Calculated properties

formula & case & functional & remark & result \\
\hline
reaction HF + SiF$_3$(CH$_2$F) → CH$_3$F + SiF$_4$ in aqueous solution & undissociated molecules at 1 mol/L in pure water, no explicit solvent & LC-ωPBE-D3(BJ)/SMD//B3LYP-D4 & checked against only a few measurements; the continuum hydrates HF too weakly & free-energy change ΔG from reactants to products at 25 °C -127.6 kJ mol⁻¹ \\
freestanding (100)-oriented HfO$_2$ thin film 6 cation layers thick, cut from the ferroelectric orthorhombic Pca2_1 phase & polar axis c, 1×2 cell, bare, doped with 1 Al for Hf and 1 F for O per 51 Å² cell, dopants in the middle layers & one-shot HSE06 on r2SCAN+rVV10 orbitals and geometries & not checked against measurements; the doped film is only metastable; the k-mesh can miss a band edge & ionization potential (IP) at the face with the higher vacuum level 8.45 eV; ionisation energy I measured to the lower of the slab's two vacuum levels 8.29 eV; electron affinity referenced to the higher of the slab's two vacuum levels 2.97 eV; electron affinity of the surface with the lower vacuum level 2.81 eV; calculated bandgap energy (counting any surface states) 5.48 eV \\
(101) surface of α-cristobalite SiO$_2$ with 4.9 Q³ silanols/nm² & band of the rock of CH3 bonded to N (mixed with the antisymmetric deformation of CH3 bonded to N; the 2nd highest in wavenumber of 4 such; one mode per cell) at the reacting site after the step O-H* + SiMe2(NMe2)2 → O-SiMe(NMe2)2* + CH4, 1.6 nm² cell & r2SCAN+rVV10 & such values missed their lab check in r2SCAN+rVV10; the product may have lower forms & ω$_{harm}$ 1288 1/cm \\
clean (0001) surface of β-Si$_3$N$_4$ & C atom (in C6H14NSi; bonded to H, N and 2 C; one of 2 alike) of reacted SiH3(NiPr2) (split into C6H14NSi (on N and Si), H (on Si) and 2 × H (on N)), coverage 0.67 per nm² & PBEsol ΔSCF on r2SCAN+rVV10 geometries & its lab check passed, but had no case like this; the surface is metastable, as it has a lower form; other products may be lower & binding energy E$_b$ of the carbon 1s level with respect to the vacuum level of the surface without adsorbates (calibrated to one measured line) 291.17 eV \\